Q: What does DFT-r2SCAN give for SrAg2ScF8 [P-1] (remark: has imaginary modes; may be too low, without LO-TO splitting)?
A: The highest phonon frequency is 488 cm-1.

Task: estimate the DFT-r2SCAN result for the magnesium cadmium sulfide Mg2CdS3 [No. 43].
Answer: formation energy -1.37 eV per atom